| crystal | space group | system | theory | result | observed |
|---|---|---|---|---|---|
| scandium aluminum nitride (Sc2AlN3) | #71 | (010) surface, t_film = 8.9 Å | PBEsol | electron affinity 3.3 eV | - |
| Li2SnGeN2O2 | #7 | - | PBEsol | directional harmonic mean hole mass ⟨1/mh*⟩⁻¹ 1.004 m₀; mixing energy relative to LiSnNO and LiGeNO in the Pca21 structure 8.460 meV atom⁻¹ | - |
| zinc-blende boron phosphide | - | P-site As (As_P), site fraction 1/16 | HSE06@PBE | calculated largest gap near EF 2.075 eV; calculated electronic gap between occupied and empty levels 2.075 eV | undoped BP (zinc blende, F-43m): band gap = 2.0 eV |
| La2SO6(001) surface | #15 | t_film = 12.1 Å | LDA | electron affinity 1.1 eV | - |